DFT results

Mo$_{2}$NbSSe$_{5}$ (Cm) by SCAN+rVV10 → density of states N(E) averaged over approximately E$_{F}$ ± 0.4 eV 0.338 states/eV per atom
β-AlCo by GGA-PBEsol → density of states N(E) averaged over approximately E$_{F}$ ± 0.4 eV 0.514 states/eV per atom
Lu4SeS3 (Pm-3m) by r²SCAN → density of states N(E) averaged over approximately E$_{F}$ ± 0.4 eV 0.391 states/eV per atom, Voigt–Reuss–Hill shear modulus 44.55 GPa, E$_{Hill}$ 117.2 GPa, excess enthalpy over a mechanical mixture of Fm$\bar{3}$m LuS and Fm$\bar{3}$m LuSe 22.13 meV atom⁻¹, Poisson's ratio ν$_{H}$ in the Hill approximation 0.316, polycrystalline longitudinal sound velocity 4.264 km s⁻¹
Ta3MoGa2C2 (P3m1) by HSEsol → density of states N(E) averaged over approximately E$_{F}$ ± 0.4 eV 0.308 states/eV per atom
C$_{6}$Hf$_{2}$MoTa$_{5}$ (P1), neutral Mo-on-Hf antisite defect (site 2 of 2), 28-site supercell by GGA-PBEsol → density of states N(E) averaged over approximately E$_{F}$ ± 0.4 eV 0.353 states/eV per atom
MgSc$_{3}$Se$_{8}$Y$_{3}$ (R$\bar{3}$m), neutral C interstitial, 30-site supercell by GGA-PBEsol → density of states N(E) averaged over approximately E$_{F}$ ± 0.4 eV 0.287 states/eV per atom
Pd$_{4}$Si$_{3}$Sr$_{2}$Zn (P$\bar{4}$m2), Bi incorporated on the Si sublattice (4-fold site), site fraction 1/12 by r²SCAN → density of states N(E) averaged over approximately E$_{F}$ ± 0.4 eV 0.463 states/eV per atom
IrMgZn$_{2}$ (I4/mmm), Rh incorporated on the Ir sublattice, site fraction 1/9 by HSE → density of states N(E) averaged over approximately E$_{F}$ ± 0.4 eV 0.290 states/eV per atom
InIr$_{2}$SiSr$_{2}$ (P4mm), neutral Ir-on-In antisite defect, 24-site supercell by HSE (remark: doubtful: the average over energy may be far from the value at the Fermi level itself, and can even change the other way) → density of states N(E) averaged over approximately E$_{F}$ ± 0.4 eV 0.287 states/eV per atom
Ca2Pd3Zn (R-3m) by optB88-vdW → density of states N(E) averaged over approximately E$_{F}$ ± 0.4 eV 0.348 states/eV per atom
YMnNi4 (F-43m), Sr substituting for Y, 1 in 4 by HSE → density of states N(E) averaged over approximately E$_{F}$ ± 0.4 eV 0.402 states/eV per atom, spin polarisation of the electronic states near the Fermi level -46.12 %, net spin magnetization integrated over the cell 23.85 μ_B, maximum atom-resolved spin moment 4.420 μ_B
Hf$_{2}$IrTa (P4/mmm), Ni incorporated on the Ir sublattice, site fraction 1/8 by HISS → density of states N(E) averaged over approximately E$_{F}$ ± 0.4 eV 0.597 states/eV per atom
CuMg$_{3}$RhY$_{3}$Zn (P3), neutral Y vacancy, 27-site supercell by r²SCAN+SOC → density of states N(E) averaged over approximately E$_{F}$ ± 0.4 eV 0.703 states/eV per atom
LaPt2Zn2 (I4/mmm) by DFT-LDA → density of states N(E) averaged over approximately E$_{F}$ ± 0.4 eV 0.458 states/eV per atom
LaRhSn$_{5}$ (P4/mmm) by r²SCAN → density of states N(E) averaged over approximately E$_{F}$ ± 0.4 eV 0.463 states/eV per atom
Au2Bi3 (P63/mmc), neutral Bi vacancy (6-fold site), 30-atom cell by r²SCAN+SOC → density of states N(E) averaged over approximately E$_{F}$ ± 0.4 eV 0.438 states/eV per atom
L12 Ni3Fe (Pm-3m), Be substituting for Fe, 1 in 8 by AM05 → density of states N(E) averaged over approximately E$_{F}$ ± 0.4 eV 0.859 states/eV per atom, spin polarisation of the electronic states near the Fermi level -53.83 %, net spin magnetization integrated over the cell 33.45 μ_B, maximum atom-resolved spin moment 2.812 μ_B
AlRu$_{4}$TaTi$_{2}$ (P4/mmm), Pd incorporated on the Ru sublattice, site fraction 1/16 by r²SCAN+rVV10 → density of states N(E) averaged over approximately E$_{F}$ ± 0.4 eV 0.297 states/eV per atom
Ga$_{3}$HfIrZr (R3m) by GGA-PBEsol → density of states N(E) averaged over approximately E$_{F}$ ± 0.4 eV 0.638 states/eV per atom, excess enthalpy over a mechanical mixture of R$\bar{3}$m Hf$_{2}$IrGa$_{3}$ and R$\bar{3}$m Zr$_{2}$IrGa$_{3}$ 0.643 meV atom⁻¹
Au$_{3}$InMg$_{4}$ (R$\bar{3}$m) by AM05 → density of states N(E) averaged over approximately E$_{F}$ ± 0.4 eV 0.284 states/eV per atom
C11b AlCr$_{2}$, Be incorporated on the Cr sublattice, site fraction 1/18 by r²SCAN+rVV10 → density of states N(E) averaged over approximately E$_{F}$ ± 0.4 eV 0.684 states/eV per atom
Cu$_{4}$In$_{4}$La$_{3}$ (I$\bar{4}$3m) by TM → density of states N(E) averaged over approximately E$_{F}$ ± 0.4 eV 0.487 states/eV per atom
Al1 Bi4 Pb1 Sr2 (Pmma) by GGA-PBEsol → density of states N(E) averaged over approximately E$_{F}$ ± 0.4 eV 0.477 states/eV per atom
Pt$_{7}$Sr$_{3}$Zn$_{2}$ (C2/m), neutral Zn self-interstitial, 48-site supercell by HSE → density of states N(E) averaged over approximately E$_{F}$ ± 0.4 eV 0.298 states/eV per atom
Sc3CuZn3Si2 (P31m), neutral Zn-on-Si antisite, 27-atom cell by BEEF-vdW → density of states N(E) averaged over approximately E$_{F}$ ± 0.4 eV 0.385 states/eV per atom
Ti2ZnN (P63/mmc), V substituting for Ti, 1 in 16 by DFT-LDA → density of states N(E) averaged over approximately E$_{F}$ ± 0.4 eV 0.567 states/eV per atom
CuGe$_{3}$Pd$_{2}$Sr$_{2}$ (Pm) by vdW-DF2 → density of states N(E) averaged over approximately E$_{F}$ ± 0.4 eV 0.538 states/eV per atom
CaIn$_{5}$O$_{8}$ (F$\bar{4}$3m) by r²SCAN+SOC (remark: doubtful: the k-mesh, or the interpolation on it, may be too coarse) → density of states N(E) averaged over approximately E$_{F}$ ± 0.4 eV 0.101 states/eV per atom
LaIn6 (P4/nbm) by MS-PBEl (remark: doubtful) → density of states N(E) averaged over approximately E$_{F}$ ± 0.4 eV 0.269 states/eV per atom
Cu$_{2}$LaMgSi$_{2}$ (C2/m), neutral La vacancy, 24-site supercell by r²SCAN → density of states N(E) averaged over approximately E$_{F}$ ± 0.4 eV 0.357 states/eV per atom
La3PdCu3 (Imm2), neutral Cu vacancy (next to 2 Cu), 35-atom cell by HSE → density of states N(E) averaged over approximately E$_{F}$ ± 0.4 eV 0.699 states/eV per atom
Mn3V9Si4 (Pm-3m) by r²SCAN → density of states N(E) averaged over approximately E$_{F}$ ± 0.4 eV 1.235 states/eV per atom, spin polarisation of the electronic states near the Fermi level 34.63 %, maximum atom-resolved spin moment 1.474 μ_B